Simulation summary

Formula; Symmetry; Method; Result
LiGaO2; I41/amd; r²SCAN; "elastic shear modulus 101 GPa; modulus of elasticity 246 GPa"
CuNiF5; C2; r2SCAN+U; average volume per atom 10.9 Å³ per atom